{"formula": "ScLiTe2", "sg": "R3m", "xc": "PET-OMAD-S+D3(BJ) (machine-learned potential)", "lowest optical phonon at the zone centre (negative if imaginary) [cm⁻¹]": 78.70}